PET-MAD-S 1.6 (machine-learned potential) predicts that the (10-10) surface plane of MgZn2-type BaMg2 (11.3 Å film) has an E_surf of 0.47 J/m2. LDA predicts that the (0001) surface plane of trigonal Ca2Pd6Sn [P-3m1, No. 164] (6.0 Å film) (remark: doubtful: it includes the strain energy of another functional's geometry) has an E_surf of 1.22 J/m2. GGA-PBEsol predicts that the (11-20) surface of Ti4SiC2Sb [P-6m2] (4.7 Å film) has an E_surf of 2.24 J/m2. PET-MAD-S 1.6 (machine-learned potential) predicts that the (110) surface plane of tetragonal Y4AgAl3 [P4/mmm, No. 123] (5.0 Å film) has an E_surf of 1.15 J/m2.